Computed values

Formula  System  Method  Remark  Result
Mn(CO)5⁺ + Mn(CO)5 + 2e⁻ channel in electron ionization of gaseous Mn2(CO)10  -  ωB97M-V//ωB97X-D3(BJ)  far from the other functionals; the double hybrid and the other functionals disagree  reaction threshold energy from thermochemistry at 0 K 8.70 eV
4H-SiC slab with SiO2-covered polar surfaces  Si atom (bonded to 2 O at 1.64 Å and 2 C at 1.88 to 1.91 Å; bonded to the added C; 1.2 Å into the amorphous SiO2 from the interface at the C face (000-1) of 4H-SiC) at interstitial C (charge 0; 2.2 Å into the amorphous SiO2 from the interface at the C face (000-1) of 4H-SiC) in a stack  r2SCAN ΔSCF on HSE06 geometries  atoms' shifts narrowly missed their lab check; one small model of the interface; atoms move off their sites; the frozen core made Si's shifts 12% too large in test molecules  Si 2p binding energy shift with respect to the same atom without the defect -0.67 eV